First-principles data

| crystal | symmetry | system | method | result |
|---|---|---|---|---|
| trigonal HfNb$_7$C$_6$Si$_2$ | No. 156 | P-for-C substitution (site 2 of 6), 16.7% P-doped | DFT-LDA | DOS near E$_F$ (about ±0.4 eV) 0.427 states/eV per atom |
| hexagonal Fe$_6$BSi$_2$ | No. 189 | - | MGGAC | DOS near E$_F$ (about ±0.4 eV) 0.412 states/eV per atom; spin polarization P close to the Fermi level -57.04 %; maximum spin magnetic moment on a single atom 2.498 μB |